rev-vdW-DF2 run on AlH(CH3) adsorbed on Al-terminated RuAl(100) precovered with 1.9 chd per nm², 1.61 nm² cell, chd: 1,3-cyclohexadiene finished: shortest Al–Ru bond length between adsorbate and surface = 2.54 Å, nearest-neighbor distance from adsorbate Al to surface Al = 2.57 Å, shortest H–Al bond length between adsorbate and surface = 1.78 Å, intra-adsorbate Al–C bond length = 1.98 Å, intra-adsorbate C–H bond length = 1.10 Å, intra-adsorbate Al–H bond length = 1.76 Å